Calculations on a neutral Ti vacancy (next to 1 Pd, 4 Rh and 9 Ti) in Ti4RhPd (P4/mmm) (54-atom cell) with mBEEF yield an average DOS within approximately ±0.4 eV of the Fermi level of 0.770 states/eV per atom.

With HISS, we obtain for the (110) surface of Hf3Ti2N5 (I4/mmm) (8.8 Å film) (remark: doubtful) an electron work function of 1.83 eV.

With SCAN, we obtain for the zirconium ruthenium germanide ZrRuGe (Pnma) (remark: doubtful: it includes the strain energy of another functional's geometry) a ΔH$_f$ of -0.88 eV atom⁻¹.

With HSE06, we obtain for the (100) surface of SnPtO4 (Cmmm) (9.8 Å film) a valence band maximum below the vacuum level of 7.98 eV.

With r2SCAN, we obtain for a mercury atom occupying an antimony lattice site (HgSb) in CrSbSe$_3$ (Pnma) (substitution level 1/8) an energy of substitution of 1.32 eV.

With HSE06, we obtain for the (0 1 0) face of HgZn$_4$S$_3$Te$_2$ (Cm) (film thickness 8.1 Å) a calculated minimum direct band gap of 2.623 eV.

With HSE06, we obtain for neutral silicon on the germanium site (SiGe) (site 1 of 7) in SnGe$_7$Si$_4$ (Pm) (calculated in a cell of 24 atoms) a calculated widest gap in the density of states around E$_F$ of 0.686 eV and a calculated energy separation between the highest filled and lowest empty states of 0.686 eV.

With HSE06, we obtain for the cadmium titanium nitride CdTiN$_2$ (Pna2$_1$) a calculated band gap of 3.07 eV.

With HSE06, we obtain for the (1 0 0) face of thorium chloride ThCl$_4$ (I4$_1$/a) (film thickness 6.4 Å) a mean nearest-neighbor separation of 2.687 Å and a minimum interatomic distance of 2.541 Å.

With r2SCAN, we obtain for a copper atom occupying a cobalt lattice site (CuCo) in Co$_2$Al$_3$ intermetallic (I4/mmm) (substitution level 1/10) an a-axis lattice constant of 2.944 Å, a c of 14.27 Å, an average distance from the dopant site to its 8 nearest neighbors of 2.538 Å and a volumetric strain based on volume per atom of 1.538 %.

With HSEsol, we obtain for a film, in (010) orientation, of Sr$_4$RhAg intermetallic (with a thickness of about 14 Å, orientation given in the ordered crystal's own axes) an average DOS within approximately ±0.2 eV of the Fermi level of 0.557 states/eV per atom.

Calculations on the (1 0 0) face of IrSbS (Pca2$_1$) (film thickness 12.1 Å) with HSE06 yield a surface energy σ of 1.34 J/m2.

With HSE06, we obtain for a film, in (110) orientation, of LaSc$_2$Al$_3$ intermetallic (≈12-Å-thick layer with the outermost Al substituted by Ga, indices in the ordered crystal's lattice basis) an electron work function of 3.39 eV.

With HSE06, we obtain for the (010) surface of Ca3Ni2Ga4 (C2/m) (6.4 Å film) (remark: doubtful: it includes the strain energy of another functional's geometry) a surface energy σ of 1.05 J/m2.

Calculations on the indium gallium lutetium oxide InGaLu$_2$O$_6$ (C2/m) with PBEsol yield an electron effective mass m* of 0.28 m_e.

With vdW-DF3-opt1, we obtain for W substituting for V in A15 V3As (Pm-3n) (1 in 24) (remark: doubtful) an energy of substitution of 0.77 eV.

With r2SCAN+D3(BJ)-ATM, we obtain for rhombohedral LaScBi₂O₆ (R3, #146) a calculated widest gap in the density of states around E$_F$ of 3.450 eV and a calculated energy separation between the highest filled and lowest empty states of 3.450 eV.

With r2SCAN, we obtain for the (1 1 0) face of ScZr$_4$Ru$_5$ intermetallic (P4/mmm) (film thickness 6.8 Å) a surface energy σ of 2.41 J/m2.

With r2SCAN, we obtain for La$_3$Pd$_2$Sn$_4$ intermetallic (C2/m) a mean atomic volume of 26.7 Å^3/atom.

Calculations on the (1 1 1) face of manganese antimonide MnSb$_2$ (Pa$\bar{3}$) (film thickness 3.7 Å) with vdW-DF-cx yield a total magnetic moment per atom of 1.01 μB/atom.

Calculations on Pb substituting for Ga (site 1 of 3) in Sr2Ir3AuGa4 (C222) (1 in 12) with BEEF-vdW (remark: doubtful: it includes the strain energy of another functional's geometry) yield an energy of substitution of 1.42 eV.

With MS1, we obtain for the (110) surface of Hf2MoPd (P4/mmm) (4.7 Å film) an electron work function of 4.13 eV.

With HSE06, we obtain for neutral lanthanum on the cadmium site (LaCd) in cesium lanthanum cadmium telluride CsLaCdTe$_3$ (Cmcm) (relative to the pure elements, supercell of 36 atoms) a formation energy E$_f$ of -0.62 eV.

Calculations on a bromine atom occupying a selenium lattice site (BrSe) (site 5 of 5) in NbW$_3$Se$_5$Te$_3$ (P1) (substitution level 1/10) with r2SCAN yield an average DOS within approximately ±0.4 eV of the Fermi level of 0.317 states/eV per atom.